At the HSE06 level, a boron–nitrogen divacancy in c-boron nitride (charge +1, spin 1/2, about Cs symmetry, nucleus: B with 4 N at 1.52 to 1.59 Å, 1.52 Å from the atom with the most spin) (remark: in a test radical the isotropic part was over 25% off the all-electron value) shows a principal ¹¹B hyperfine value (smallest in size) of -13.3 MHz, a principal ¹¹B hyperfine value (middle in size) of -20.6 MHz, a principal ¹¹B hyperfine value (largest in size) of -21.4 MHz and a core-polarization part of the isotropic ¹¹B hyperfine coupling of 2.13 MHz.

According to HSE06, boron substituting for carbon in 4H-silicon carbide (4H polytype, charge 0, spin 1/2, on the quasi-cubic site of C, about C1 symmetry, nucleus: B with 4 Si at 1.92 to 1.99 Å, part of the defect and with the most spin) (remark: in a test radical the isotropic part was over 25% off the all-electron value) has a principal ¹¹B hyperfine value (smallest in size) of -15.3 MHz, a principal ¹¹B hyperfine value (middle in size) of -16.1 MHz, a principal ¹¹B hyperfine value (largest in size) of 54.0 MHz and a core-polarization part of the isotropic ¹¹B hyperfine coupling of -30.2 MHz.